DFT results

compound; symmetry; method; G-modulus [GPa]; Young's modulus E [GPa]; Poisson's ratio σ; volumetric mass density [g/cm3]; modulus of hydrostatic compression [GPa]; elastic anisotropy index Aᵁ
tetragonal SrMgZnSn2 intermetallic; P4/nmm; r²SCAN; 29.2; 73.0; 0.25; 5.29; 48.3; 0.29
tetragonal Bi2ErO4Br; P4/mmm; r²SCAN; 43.4; 109; 0.26; 8.80; 68.1; 1.5